{"formula": "BaSrInGa", "sg": "F-43m", "xc": "r2SCAN meta-GGA", "energy above hull [meV/atom]": 102, "cohesive energy [eV/atom]": 2.71, "states at Fermi level [per eV per atom]": 0.06, "unenhanced Sommerfeld coefficient [mJ/(mol K²)]": 0.60, "density [g/cm³]": 4.91}
{"formula": "LaIrPdSn2", "sg": "P21/m", "xc": "r2SCAN meta-GGA", "quadrupole coupling size (Ir) [MHz]": 13.1, "highest NQR line (Ir) [MHz]": 6.59}
{"formula": "MgGaAs", "sg": "C2", "xc": "r²SCAN shifted to the HSE06 gap", "calculated onset above band gap [eV]": 0.20, "direct absorption at 589 nm [per μm]": 16}
{"formula": "Mg2Ni2PtZn5", "sg": "P4/mbm", "xc": "r2SCAN meta-GGA", "field gradient Vzz (Pt) [×10²¹ V/m²]": -2.44, "field gradient's asymmetry (Pt)": 0.00}
{"formula": "Cs3BAs2", "sg": "C2/c", "xc": "r²SCAN with spin–orbit coupling", "undoped conductivity over relaxation time (best conducting, 900 K) [×10¹⁸ per Ω m s]": 0.00012, "undoped conductivity over relaxation time (second, 900 K) [×10¹⁸ per Ω m s]": 7.7e-05, "undoped conductivity over relaxation time (third, 900 K) [×10¹⁸ per Ω m s]": 3.8e-05}
{"formula": "PuNI", "sg": "P4/nmm", "xc": "r²SCAN+rVV10", "electrons per atom (filled shells, I 5p)": 5.1, "band centre from the valence band top (filled shells, I 5p) [eV]": -2.98}
{"formula": "Fe2Pd2Au", "sg": "C2/m", "xc": "r2SCAN meta-GGA", "field gradient Vzz (Au) [×10²¹ V/m²]": 11.9, "field gradient's asymmetry (Au)": 0.25, "quadrupole coupling size (Au) [MHz]": 157, "highest NQR line (Au) [MHz]": 79.3}
{"formula": "Bi3AsTe6", "sg": "R3m", "xc": "HSE06 with spin–orbit coupling", "undoped Seebeck coefficient (600 K) [μV/K]": 4, "undoped Seebeck coefficient (900 K) [μV/K]": -12}